Calculated properties

With r2SCAN+rVV10, we obtain for a C atom (in C8H19MoN2; bonded to 3 H and C; one of 6 alike) of the adsorbed product of the step O-Mo(NtBu)2(NMe2)* → O-MoH(NtBu)2* + MeN=CH2 (earlier: Mo(NtBu)2(NMe2)2 binds at O-H and loses NMe2 as HNMe2) on α-cristobalite SiO2(101) with 4.9 single silanols per nm² (coverage 0.61 per nm²) (remark: the product may have lower forms) a bonded C–H distance of 1.09 Å, a C–C bond length of 1.53 Å and a vertical offset Δz from the highest non-H atom of the pre-adsorption surface of 2.7 Å.